With rev-vdW-DF2, we obtain for the reaction ZrCl2* + H* → ZrCl* + HCl* on Al-terminated D023-ZrAl3(110) (remark: this method missed its lab check; a lower minimum lies just before the saddle) an activation energy E_a (reference: reactants adsorbed separately) of 1.96 eV.